molybdenum diselenide, atomically thin sheet by PBEsol => ionization energy 5.40 eV
Li2Mg (space group Cmcm) by r2SCAN => D(E) averaged from about 0.4 eV below to about 0.4 eV above EF 0.444 states/eV per atom
LiSrSbS3 (space group P21/c), nickel substitutional on lithium (Ni_Li), site fraction 1/4 by PBE => a-axis lattice constant 6.017 Å, lattice constant b 12.38 Å, c lattice constant 7.914 Å, mean dopant-site bond length (CN = 4) 2.327 Å, volume change per atom -1.895 %
GeSb2Se4, neutral Se-on-Ge antisite in a sheet, 28-atom cell by r2SCAN (remark: doubtful) => ionization energy 4.77 eV
TiMoN2 (space group P-6m2) by PBE => D(E) averaged from about 0.2 eV below to about 0.2 eV above EF 0.601 states/eV per atom, ⟨vF⟩ 2.514 10⁵ m/s, isotropic shear modulus μ (Hill approximation) 154.5 GPa, Hill-averaged Young's modulus 395.9 GPa, elastic stiffness constant C11 529.2 GPa, elastic stiffness constant C12 206.4 GPa
Mg3Zn2CdO6 (space group P31m), Li substituting for Zn, 1 in 6 by r2SCAN+rVV10 => calculated largest eigenvalue gap in the neighborhood of the Fermi level 2.153 eV, calculated electronic gap between occupied and empty levels 0.000 eV
LiGdSe2 (space group R-3m), zirconium substitutional on gadolinium (Zr_Gd), site fraction 1/7 by r2SCAN => total magnetic moment per cell 42.99 μ_B, maximum local spin moment 6.800 μ_B
MoMn (space group Cmmm) by PET-OMat-S (machine-learned potential) => atomic volume 13.6 Å3/atom
half-Heusler NbCoSb (space group F-43m), Sn substituting for Sb, 1 in 8 by PBEsol => a-axis lattice constant 5.898 Å, mean dopant-site bond length (CN = 4) 2.592 Å, volume change per atom -0.036 %
CaSnPb2 (space group P4/mmm) by WC => D(E) averaged from about 0.4 eV below to about 0.4 eV above EF 0.451 states/eV per atom
purple plague (AuAl2), (111) face, 3.5 Å thick by WC (remark: doubtful: it includes the strain energy of another functional's geometry) => surface energy per unit area 0.98 J/m^2
ReFeAs (space group P-62m), phosphorus substitutional on arsenic (P_As) (3-fold site), site fraction 1/9 by PBE => a-axis lattice constant 5.894 Å, c lattice constant 3.903 Å, mean dopant-site bond length (CN = 3) 2.159 Å, volume change per atom -1.052 %